Calculated properties

ScGeO in P4/nmm by DFT (r2SCAN) → Sc 3d PDOS at EF (states/eV/Sc atom) 0.13, Ge 4s PDOS at EF (states/eV/Ge atom) 0.046, Ge 4p PDOS at EF (states/eV/Ge atom) 0.32, O 2p PDOS at EF (states/eV/O atom) 0.017
SrPt2GeSb in P21/m by DFT (r2SCAN) → Sr 4d PDOS at EF (states/eV/Sr atom) 0.36, Pt 5d PDOS at EF (states/eV/Pt atom) 0.29, Ge 4s PDOS at EF (states/eV/Ge atom) 0.047, Ge 4p PDOS at EF (states/eV/Ge atom) 0.35, Sb 5s PDOS at EF (states/eV/Sb atom) 0.032, Sb 5p PDOS at EF (states/eV/Sb atom) 0.47
MgBi in C2/m by r2SCAN+rVV10 → Bi 6s PDOS at EF (states/eV/Bi atom) 0.016, Bi 6p PDOS at EF (states/eV/Bi atom) 0.47
YMg14Ni in Amm2 by DFT (r2SCAN) → Y 4d PDOS at EF (states/eV/Y atom) 1.54, Ni 3d PDOS at EF (states/eV/Ni atom) 0.45